DFT results

formula; space group; system; experiment; functional; remark; result
Au4 La1 Sc2 Si4 Y1; No. 12; -; -; DFT-r2SCAN; without LO-TO splitting; highest Γ-point phonon frequency 353 cm⁻¹
Ag1 Ir1 S2; No. 166; -; -; optB88-vdW; -; volume per atom 20.0 Å3/atom
Nb3Co2Mg3; P-62m; -; -; PET-OMat-S (machine-learned potential); -; lowest Γ-point phonon frequency excluding acoustic modes (imaginary reported as negative) 91.62 cm⁻¹
TiCoGe; P-62m; -1.2% uniaxial strain along [11-20]; unstrained TiCoGe (Fe2P type, hexagonal, P-62m): a = 6.222, c = 3.727 Å (X-ray diffraction); DFT-r2SCAN; -; "c-axis lattice parameter 3.712 angstrom; D_calc 7.378 g/cm^3; ⟨dNN⟩ 2.444 angstrom; shortest Co–neighbor distance in the first coordination shell 2.363 angstrom; longest Co–X distance (X = first-shell neighbor) 2.971 angstrom; mean transverse strain ε_trans 0.364 %"
Cu2CdSnSSe3; Cm; -; -; DFT-r2SCAN; -; lowest Γ-point phonon frequency excluding acoustic modes (imaginary reported as negative) 50.27 cm⁻¹
Ti2CAs; P63/mmc; -; -; DFT-PBEsol; without LO-TO splitting; highest Γ-point phonon frequency 603 cm⁻¹
As1 Ga4 In2 N3 Sb2; No. 1; -; -; optB86b-vdW; -; density of states within about 0.4 eV of the Fermi energy 0.120 states/eV per atom
Al1 Mo1 Nb2; No. 131; in the V2MoAl lattice; -; DFT-r2SCAN; -; density of states within about 0.2 eV of the Fermi energy 0.905 states/eV per atom
Hf4RhPd; P4/mmm; -; -; PET-MAD-S 1.6 (machine-learned potential); -; ΔEf -0.57 eV per atom
Mo1 Ta4; No. 166; -; -; MACE-MPA-0 (machine-learned potential); -; B0 224 GPa
Mg3 Si2 Sr3 Zn1; No. 189; in the Sr3ZnAl3Si2 lattice; -; DFT-HSE06; -; density of states within about 0.2 eV of the Fermi energy 0.526 states/eV per atom
FeSi-type CoSi; -; uniaxial [110] strain of +2.4%, laterally clamped; -; GFN1-xTB (tight binding); -; "E_strain 5.652 meV/atom; σ (uniaxial, tension positive) 6.307 GPa"